Calculations on Rb2TeO4 (Ama2, #40) with HSE yield a calculated minimum direct energy gap of 4.71 eV, a calculated E_gap with SO coupling of 4.70 eV and a calculated Eg^dir (with SOC) of 4.71 eV.
With HSE, we obtain for SbS8Cl3 (P-1, #2) a calculated minimum direct energy gap of 3.55 eV, a calculated E_gap with SO coupling of 3.50 eV and a calculated Eg^dir (with SOC) of 3.54 eV.
With HSE, we obtain for the erbium actinium scandium oxide ErAc2ScO6 (P21/c, #14) (remark: 4f levels left out) a calculated minimum direct energy gap of 6.12 eV, a calculated E_gap with SO coupling of 6.06 eV and a calculated Eg^dir (with SOC) of 6.06 eV.
With r²SCAN, we obtain for the rubidium palladium fluoride Rb3Pd2F7 (I4/mmm, #139) a calculated minimum direct energy gap of 2.17 eV.
Calculations on BiMo2O7(O3) (P21/m) with HSE yield a calculated minimum direct energy gap of 3.47 eV and a calculated E_gap with SO coupling of 3.19 eV.
With HSE, we obtain for SrMgZn2F8 (Cmmm) a calculated minimum direct energy gap of 7.36 eV and a calculated E_gap with SO coupling of 7.27 eV.
With HSE, we obtain for the lithium zinc indium sulfide LiZn2InS4 (I-42m, #121) a calculated minimum direct energy gap of 3.23 eV and a calculated E_gap with SO coupling of 3.21 eV.
With HSE, we obtain for the bismuth tungsten oxide Bi17W3O34 (P1, #1) a calculated minimum direct energy gap of 1.66 eV.
With HSE, we obtain for Cr3S4-type FeTi2S4 (C2/m) a calculated minimum direct energy gap of 0.79 eV.
Calculations on the thallium cadmium iodide TlCdI3 (Pnma, #62) with HSE yield a calculated minimum direct energy gap of 2.92 eV, a calculated E_gap with SO coupling of 2.56 eV and a calculated Eg^dir (with SOC) of 2.69 eV.
Calculations on Cs5H3At2 (C2/m, #12) with HSE yield a calculated minimum direct energy gap of 3.78 eV, a calculated E_gap with SO coupling of 3.64 eV and a calculated Eg^dir (with SOC) of 3.75 eV.
With HSE, we obtain for BaNd2BeO5 (P21/c) (remark: 4f levels left out) a calculated minimum direct energy gap of 5.41 eV.
With HSE, we obtain for the potassium silver aluminum hydride K2AgAlH6 (I4/mmm, #139) a calculated minimum direct energy gap of 2.23 eV and a calculated E_gap with SO coupling of 1.33 eV.
Calculations on Rb2HgMnBr6 (C2/m) with r2SCAN+U+rVV10 yield a calculated minimum direct energy gap of 1.05 eV and a calculated E_gap with SO coupling of 1.04 eV.
Calculations on K3LiCe2S6 (C2/m) with HSE yield a calculated minimum direct energy gap of 2.56 eV and a calculated E_gap with SO coupling of 2.41 eV.
With HSE, we obtain for the bismuth gold oxide BiAuO2 (C2/m, #12) a calculated minimum direct energy gap of 2.61 eV, a calculated E_gap with SO coupling of 1.59 eV and a calculated Eg^dir (with SOC) of 2.20 eV.
Calculations on the copper indium fluoride CuIn2F8 (C2/m, #12) with r2SCAN+U yield a calculated minimum direct energy gap of 3.15 eV.
Calculations on C12H11Cl2HgNOS (P-1) with r2SCAN+rVV10 yield a calculated minimum direct energy gap of 2.85 eV and a calculated E_gap with SO coupling of 2.80 eV.
Calculations on the lead ytterbium bromide PbYbBr4 (P2/m, #10) with HSE yield a calculated minimum direct energy gap of 2.27 eV, a calculated E_gap with SO coupling of 1.15 eV and a calculated Eg^dir (with SOC) of 1.15 eV.
Calculations on the lithium plutonium titanium sulfide Li3Pu2TiS6 (C2/m, #12) with HSE yield a calculated minimum direct energy gap of 1.66 eV.
Calculations on Rb2HfI2Cl4 (I4/mmm, #139) with HSE yield a calculated minimum direct energy gap of 4.07 eV, a calculated E_gap with SO coupling of 3.76 eV and a calculated Eg^dir (with SOC) of 3.76 eV.
Calculations on C15H13BrO5S (P-1, #2) with HSE yield a calculated minimum direct energy gap of 3.43 eV and a calculated E_gap with SO coupling of 3.39 eV.
With HSE, we obtain for the sodium uranium vanadium sulfide Na2U2VS6 (C2/m, #12) a calculated minimum direct energy gap of 1.91 eV.
Calculations on the francium potassium hydride FrK3H4 (I4/mmm, #139) with HSE yield a calculated minimum direct energy gap of 3.30 eV, a calculated E_gap with SO coupling of 3.16 eV and a calculated Eg^dir (with SOC) of 3.16 eV.
Calculations on the gallium molybdenum oxide GaMoO3 (C2/c, #15) with HSE yield a calculated minimum direct energy gap of 2.54 eV.
With HSE, we obtain for Li4FePo3O12 (P2, #3) a calculated minimum direct energy gap of 1.15 eV.
Calculations on C9H19O4PSi (P21, #4) with HSE yield a calculated minimum direct energy gap of 6.22 eV and a calculated E_gap with SO coupling of 6.13 eV.
With HSE, we obtain for the strontium copper fluoride SrCu2F8 (I-4, #82) a calculated minimum direct energy gap of 3.99 eV and a calculated E_gap with SO coupling of 3.91 eV.
Calculations on the erbium yttrium sulfide ErY3S6 (R-3, #148) with HSE (remark: 4f levels left out) yield a calculated minimum direct energy gap of 3.64 eV.
Calculations on the strontium silver scandium telluride SrAgScTe3 (P21/m, #11) with HSE yield a calculated minimum direct energy gap of 1.08 eV, a calculated E_gap with SO coupling of 0.80 eV and a calculated Eg^dir (with SOC) of 0.89 eV.
With HSE, we obtain for Li4Mn3V(PO4)4 (Pm, #6) a calculated minimum direct energy gap of 3.81 eV.
Calculations on the barium silver indium selenide BaAgInSe3 (P21/m, #11) with HSE yield a calculated minimum direct energy gap of 1.33 eV and a calculated E_gap with SO coupling of 1.31 eV.